Simulation summary

At the GGA-PBEsol level, alpha-trisilicon tetranitride shows an effective mass of electrons of 0.69 m_0. Experimentally, Si3N4 (amorphous) has an electron mass of 0.5 m_e (film, approximate value).

According to GFN1-xTB (tight binding), ordered Ge0.5Si2.5N4 (R-3m) (at 12 GPa) has an effective mass of electrons of 0.38 m_0.

According to DFT-LDA, octalithium plumbate (Li8PbO6) (R-3) (at 2.5 GPa) has an effective mass of electrons of 0.72 m_0.

At the PBE+D3(BJ) level, ordered MoS0.5Se1.5 (P3m1) (+3% shear strain between [1-100] and [11-20]) (remark: doubtful) shows an effective mass of electrons of 0.56 m_0.

According to PW91+U, monoclinic hafnium(IV) oxide has an effective mass of electrons of 1.48 m_0.

At the GGA-PBEsol level, Mg2CdGe3O6 (Cm) shows an effective mass of electrons of 0.50 m_0.

At the GGA-PBE level, AlLuTa2O8 (P2) shows an effective mass of electrons of 2.60 m_0.

According to PBE+D3(BJ), zinc silicon nitride (ZnSiN2) (R3m) has an effective mass of electrons of 0.22 m_0.

According to GGA-PBE, La3LuO6 (Pm) (remark: doubtful) has an effective mass of electrons of 2.62 m_0.

At the GGA-PBE level, LaYLu2O6 (Pm) shows an effective mass of electrons of 0.57 m_0.

At the LDA (VWN) level, cubic diamond (carbon) (-3% biaxial strain in the (001) plane) shows an effective mass of electrons of 0.40 m_0. Experimentally, unstrained C (diamond, Fd-3m) has an electron mass of 0.386 m_e (single crystal, conductivity, time-resolved cyclotron resonance).

According to GGA-PBEsol, HfSnGe2O8 (Cmm2) (+2.4% biaxial strain in the (010) plane) has an effective mass of electrons of 0.24 m_0.